DFT results

Formula & Space group & Case & Method & Remark & Result \\
\hline
tantalum nitride (110) & I41md & 13.3 Å film & DFT-r2SCAN & - & ionization energy 3.16 eV \\
Ir3Ge & I4/mcm & - & r2SCAN-L & - & density of states within about 0.4 eV of the Fermi level 0.633 states/eV per atom \\
MnNiSn & P63/mmc & - & r2SCAN+rVV10 & - & formation energy -0.22 eV per atom \\
ZrCuGe & P4/nmm & - & DFT-PBEsol & - & calculated band gap 0.00 eV \\
LuCuAs2 & P4/nmm & (100) surface, 3.8 Å film & r2SCAN+SOC & doubtful & work function 4.40 eV \\
Y2PdGe (010) & Amm2 & 11.6 Å film & rMS-RPBEl & - & density of states within about 0.2 eV of the Fermi level 0.693 states/eV per atom \\
NaSr2LaS4 & P2/m & neutral sodium antisite on the lanthanum site (Na(La)), 32-atom cell & DFT-PBEsol & doubtful: the moment doesn't fit the electron count, so bands are partly filled on this k-mesh & net spin moment of the cell 1.345 μB; largest spin moment on one atom 0.221 μB \\
Ti5MnIr6 & Immm & platinum at the iridium position (Pt(Ir)) (13-fold site), 1 in 12 & MACE-MPA-0 (machine-learned potential) & - & substitution energy -0.08 eV \\